First-principles data

Sn2SSe (R-3m), cell parameters taken from Pb2SSe by PET-OMat-S (machine-learned potential) -> lowest zone-center optical phonon frequency (negative if imaginary) -81.04 cm⁻¹